DFT results

| Formula | Symmetry | Case | expt. | Functional | Remark | Result |
|---|---|---|---|---|---|---|
| Al2PAs | Cm | - | - | PET-OMAD-S (machine-learned potential) | - | energy of formation -0.50 eV/atom |
| alpha-quartz silica | - | +1% uniaxial strain along [0001] | SiO2 (amorphous): electron mass 0.5 m_e (film, tunnelling effective mass, thermally grown thin oxide, Fowler-Nordheim tunnelling) | GLLB-SC | - | mean electron mass 0.55 m_e |
| Mo4S3Se5 | No. 156 | P3m1 order with 10% unlike pairs | - | HSE06@PBE | - | calculated band gap 1.07 eV |
| Rb2K2Mn3O5 | P-1 | - | - | r2SCAN | - | net moment 0.00 μB/atom |
| TiMoSSe3 | P3m1 | - | - | PBE | - | calculated band gap 0.00 eV |
| In2GaTe3 | P-3m1 | - | - | PBEsol | - | lattice constant a 4.260 Å; lattice constant c 10.46 Å; density 6.890 g/cm³; mean distance to the nearest neighbour 2.998 Å |
| Ni4Cd3Ge3 | P2/m | at 20 GPa | - | PBEsol | - | lattice constant a 4.923 Å; lattice constant b 3.881 Å; lattice constant c 7.111 Å; density 9.653 g/cm³; mean distance to the nearest neighbour 2.352 Å; shortest distance from Cd to its first shell of neighbours 2.469 Å |
| HfPtP2Cl2 | No. 10 | - | - | r2SCAN | - | volume 20.8 Å³/atom |
| 4H-silicon carbide | No. 186 | -1.6% biaxial strain in the (11-20) plane | unstrained SiC (3C, F-43m): smallest direct gap 6.0 eV (298 K) | GFN1-xTB (tight binding) | - | calculated smallest direct gap 3.124 eV |
| VCo2PdSi2 | P21/m | - | - | PBEsol | - | energy of formation -0.61 eV/atom |
| Cd4S3Se | No. 156 | at 4 GPa | - | PBE | - | lowest optical phonon at the zone centre (negative if imaginary) 25.08 cm⁻¹ |
| Si2GeSn | No. 115 | -0.75% biaxial strain in the (001) plane | - | PBE | - | volume 24.7 Å³/atom |
| SnOS | No. 129 | - | - | PET-OMat-S (machine-learned potential) | without LO-TO splitting | top optical phonon 590 cm-1 |
| Sn5C4Ge | R3m | - | - | PBEsol | - | volume 18.1 Å³/atom |
| GaAlBN3 | P3m1 | - | - | PBEsol | - | mean electron mass 0.40 m_e |
| HfV3N4 | No. 65 | - | - | PBEsol | - | net moment 0.09 μB/atom |